Calculated properties

crystal & symmetry & case & theory & remark & result & experiment \\
\hline
A15 Mo3Si & Pm-3n & Pb substituting for Mo, 1 in 24 & DFT (PBEsol) & doubtful: the average over energy may be far from the value at the Fermi level itself, and can even change the other way & density of states within about 0.4 eV of the Fermi level 0.537 states/eV per atom & - \\
monoclinic CsAuSe2S(001) surface & C2/c & 3.5 Å film & DFT (r2SCAN) & - & electron affinity 2.7 eV & - \\
orthorhombic MgCd3SeTe3 & Amm2 & substitutional Cl on the Se site, 1 in 4 & PET-OMAD-S (machine-learned potential) & - & substitution energy 0.0 eV & - \\
CsCrI3 & Pbcn & Te substituting for I (site 1 of 2), 1 in 24 & hybrid DFT (HSE06) & doubtful: it includes the strain energy of another functional's geometry & substitution energy 1.5 eV & - \\
Sr2CdO3 & P-3m1 & (10-10) surface, 12.3 Å film & hybrid DFT (HSE06) & - & mean distance to the nearest neighbour 2.293 Å; distance between the film's outermost nuclei 11.32 Å; shortest distance between two atoms 2.144 Å & - \\
MnTe2S6 & C2/m & sheet, 2 layers & BEEF-vdW & - & largest spin moment on one atom 2.832 μB & - \\
YGa5Al & P4/mmm & Ca substituting for Y, 25% Ca & DFT (r2SCAN) & - & density of states within about 0.4 eV of the Fermi level 0.342 states/eV per atom & - \\
tetragonal Au2AgZn & P4/mmm & - & PET-OMat-S (machine-learned potential) & - & formation energy -0.2 eV/atom & - \\
orthorhombic SrCuO2 & Cmmm & - & DFT (r2SCAN) & - & lattice constant a 5.523 Å; lattice constant b 5.525 Å; lattice constant c 3.449 Å; density 5.780 g/cm³; mean distance to the nearest neighbour 2.116 Å; mean distance from Sr to its 8 nearest neighbours 2.605 Å & SrCuO2 (Cmcm): density = 5.32 g/cm³ (single crystal, X-ray density) \\
tetragonal Sc3Au2Cu(110) surface & P4/mmm & 4.7 Å film & DFT (r2SCAN) & - & mean distance to the nearest neighbour 2.671 Å; distance between the film's outermost nuclei 2.538 Å; shortest distance between two atoms 2.582 Å & - \\
trigonal Ta2CrSe4Te2 & P3m1 & substitutional Bi on the Ta site (site 1 of 2), 1 in 8 & PBEsol+DMFT & - & largest lasting moment of a d shell in the paramagnet 2.428 μB; largest instantaneous moment of a d shell 2.969 μB & - \\
rhombohedral InGa4As2Sb3 & R3m & substitutional Se on the Sb site (site 3 of 3), 1 in 9 & hybrid DFT (HSE06) & - & density of states within about 0.4 eV of the Fermi level 0.133 states/eV per atom & - \\
tetragonal AgRh5Se8 & I-4m2 & neutral Rh vacancy (4-fold site), 28-atom cell & DFT (PBEsol) & - & density of states within about 0.4 eV of the Fermi level 0.548 states/eV per atom & - \\
trigonal PtNi5 & P-3m1 & - & DFT (r2SCAN) & - & density of states within about 0.2 eV of the Fermi level 1.020 states/eV per atom; spin polarisation near the Fermi level -70.66 %; largest spin moment on one atom 0.888 μB & - \\
tetragonal Zr2TaRh(110) surface & P4/mmm & 4.6 Å film & DFT (r2SCAN) & - & surface energy 1.8 J/m2 & - \\
WCr3 & Fm-3m & (110) surface, 6.2 Å film & DFT (PBEsol) & doubtful & magnetic moment 0.1 μB/atom & - \\